First-principles data

| Crystal | Space group | System | Method | Remark | Result |
|---|---|---|---|---|---|
| hexagonal In3 Ni1 Rh2 Y3 | P-62m, hexagonal | (10-10)-oriented surface, film thickness 19.3 Å | PET-OMat-S (machine-learned potential) | - | surface formation energy 1.16 J/m² |
| tetragonal Co2 In1 Sc1 | P4/mmm, tetragonal | neutral In-on-Sc antisite (In_Sc), pure-element reservoirs, 32-atom supercell | r²SCAN+SOC | - | E_f 1.26 eV |
| Zr6CoSe2 | P31m | neutral Zr vacancy (11-fold site), 27-atom cell, from the pure elements | GAM | doubtful: it includes the strain energy of another functional's geometry | E_f 2.52 eV |
| tetragonal Ga4 Sr1 Y1 | I-4m2, tetragonal | La substitutional on Sr (La_Sr), site fraction 1/5 | PBEsol | - | ΔE_sub -0.78 eV |